Calculated properties

## Nd2 O3 in P-3m1, trigonal
r²SCAN+rVV10 results
remark: 4f moments left out
magnetic moment per atom: 0.00 Bohr magnetons per atom

## irarsite (IrAsS) in P213, cubic, carriers: electrons
HSE06 with spin-orbit coupling where it matters, over all directions results
electron effective mass: 0.65 mₑ

## Cu2 Nb1 Ni5 in I4/mmm, tetragonal
r2SCAN results
λep⟨(ħω)²⟩: 60.9 meV²
Allen-Dynes logarithmic average frequency ωln (r2SCAN, any SOC correction included): 20.2 meV

## Y6Cu11O24 in P-1
r²SCAN+U results
remark: the magnetic order is undecided
largest atomic magnetic moment: 0.63 Bohr magnetons
magnetisation μ0M: 0.03 T
magnetic energy difference ΔE = E_other − EFM (lowest-energy other order): -1 meV per magnetic atom

## Pd3CdH in Pm-3m, element: H
r²SCAN, harmonic results
minimum optical phonon frequency at q = 0 (r2SCAN, imaginary given as negative): 124 cm^-1
highest optical phonon frequency at the Gamma point calculated with r2SCAN without LO/TO splitting: 350 cm^-1
ω_min at cell-doubling q-points (r2SCAN, negative if imaginary): 69 cm^-1
r²SCAN minimum phonon frequency (negative if imaginary, otherwise set to 0): 0 cm^-1
maximum phonon wavenumber at the r2SCAN level: 452 cm^-1
⟨ωph⟩ (r2SCAN): 174 cm^-1

## O7 Sb3 Ta1 in P-1, triclinic, (10-1) facet
r²SCAN+rVV10 results
E_surf: 0.41 J/m^2

## N4 Ta1 Ti4 in I4/m, tetragonal
linear response in r²SCAN results
electron-phonon coupling strength: 0.49

## Ca1 Cu2 Se4 Si1 in I-42m, tetragonal
r2SCAN results
E_f: -0.80 eV per atom

## Li2Ge2O5 in Ccc2
HSE06 results
E_f: -1.92 eV per atom

## BaCuSb in P63/mmc
r2SCAN results
K0: 49 GPa

## X1-Lu2SiO5
Boltzmann equation in r²SCAN results
off-diagonal share of the lattice thermal conductivity at 300 K from r2SCAN Boltzmann transport: 10.42 %
ratio of largest to smallest principal lattice thermal conductivity at 300 K from the phonon Boltzmann equation at the r²SCAN level: 1.73
smallest principal value of the lattice thermal conductivity tensor at 300 K calculated with the r²SCAN functional: 2.72 W m-1 K-1
⟨Γ/ω⟩ (phonon BTE, r2SCAN, 300 K): 1.97 %
average κL at 300 K (BTE, r2SCAN): 3.78 W m-1 K-1
experiment: Lu2SiO5 (monoclinic C, C2/c): thermal conductivity = 5.3 W/(m K) (single crystal)

## K2Pd4P3 in I-4m2
r²SCAN with the coupling to phonons results
linear specific heat coefficient γel (r2SCAN, incl. any SOC correction): 45.19 mJ/(mol K²)

## SrCa3Mg4Si8O24 in P2
r²SCAN+rVV10 results
V/N: 11.0 Å³ per atom

## Mn1 O14 P4 V1 in P1, triclinic
r²SCAN+U results
shear modulus G: 40 GPa
Young's modulus E: 98 GPa

## O8 Sn1 W2 in P2/c, monoclinic
perturbation theory (r²SCAN) results
ε∞ (AMSET input): 4.3

## Ca1 O4 Ru1 in P-1, triclinic
r2SCAN results
E_f: -1.80 eV per atom

## Al2 Ge2 K1 in I4/mmm, tetragonal
r2SCAN results
V/N: 24.3 Å³ per atom

## Li2BeSiS4 in Pc, temperature: 300
Boltzmann equation in the hybrid HSE06 results
HSE06 lattice thermal conductivity κ_lat at 300 K, averaged over x, y and z: 13.4 W m-1 K-1
lattice thermal conductivity along the least conductive direction at 300 K (BTE, HSE06): 13.01 W m-1 K-1
max-to-min anisotropy ratio of the phonon thermal conductivity at 300 K from HSE06 BTE calculations: 1.06
average phonon broadening relative to mode frequency at 300 K from the BTE with the HSE06 hybrid functional: 0.96 %
proportion of lattice thermal conductivity due to interband phonon tunnelling at 300 K (Boltzmann transport, HSE06): 1.24 %

## As4 Be1 Sn2 Zn1 in I-42m, tetragonal
HSE06 results
highest principal lattice thermal conductivity at 300 K from the Peierls–Boltzmann equation with the HSE06 hybrid functional: 22.42 W m-1 K-1

## Li4 Mn3 O16 V3 W2 in Cm, monoclinic
r²SCAN+U results
calculated direct band gap: 0.82 eV

## Fe1 Ir1 Zr1 in Imma, orthorhombic
r²SCAN, with independent particles results
film k at 365 nm: 2.91
refractive index n of the film at 365 nm: 2.65

## O25 P6 Si5 in R-3, rhombohedral
r²SCAN+rVV10 results
V/N: 11.9 Å³ per atom

## monoclinic FeAsO4 in P21/c, monoclinic, (11-2) facet
r²SCAN+U results
remark: perhaps lowered by a distortion
E_surf: 0.76 J/m^2

## As2 Ba1 Mg2 O8 in R-3, rhombohedral, temperature: 300
Boltzmann equation in the hybrid HSE06 results
average κL at 300 K (HSE06, BTE): 2.07 W m-1 K-1
lattice thermal conductivity along the least conductive direction at 300 K (BTE, HSE06): 1.15 W m-1 K-1
max-to-min anisotropy ratio of the phonon thermal conductivity at 300 K from HSE06 BTE calculations: 2.20
average phonon broadening relative to mode frequency at 300 K from the BTE with the HSE06 hybrid functional: 3.20 %
proportion of lattice thermal conductivity due to interband phonon tunnelling at 300 K (Boltzmann transport, HSE06): 17.66 %

## Ba3 Ga3 O14 Si2 Ta1 in P321, trigonal, (11-20) facet
r2SCAN results
remark: may be polar
E_surf: 1.38 J/m^2

## Sc4AsSe3 in R-3m
r2SCAN results
E_f: -1.78 eV per atom

## TaNbB3 in Cmcm
r2SCAN results
calculated E_gap: 0.00 eV

## Be1 Cd3 Te4 in P-43m, cubic
r²SCAN+rVV10 results
r2SCAN-BTE phonon thermal conductivity at 300 K, maximised over all directions: 4.47 W m-1 K-1

## α-Ni2P2O7 in P21/c, monoclinic
r²SCAN+U results
E_f: -2.10 eV per atom

## Pb1 Se1 in Cmcm, orthorhombic
HSE06 results
calculated direct band gap: 1.26 eV
experiment: Pb1 Se1 (rocksalt, Fm-3m): smallest direct gap = 0.29 eV (300 K, direct)

## F3 O3 V2 in P1, triclinic
r²SCAN+U results
magnetic moment per atom: 0.00 Bohr magnetons per atom

## As1 Ca1 Cu1 in P63/mmc, hexagonal
r2SCAN results
V/N: 19.8 Å³ per atom